Compound  Symmetry  System  Method  Remark  Result
bare W(110) surface  -  bis(ethylcyclopentadienyl)ruthenium adsorbed on a full inhibitor layer of butanethiol (bound by BuSH → C4H9* + S* + ½ H2; 2.7 per nm²), less one molecule per cell,, 10 Pa gas pressure, 1.48 nm² cell  transition-state theory on rev-vdW-DF2//r2SCAN+rVV10  not checked against measurements; with estimated vibrations  log10 of the equilibrium fractional coverage of the molecular (non-dissociated) precursor state at 250 °C, ignoring its reactions 0.0
zincblende GeSi  F-43m  cadmium substitutional on silicon (CdSi), alloy with ordered site occupancies, energetically preferred defect structure taken separately for each charge  HSE  not checked against measurements  trap level Et − Ev (1−/2−) 0.56 eV; pressure derivative of the (-1/-2) level position above the valence-band maximum 2 meV/GPa; pressure dependence of the (-1/-2) level depth below EC, d(EC − ET)/dP -20 meV/GPa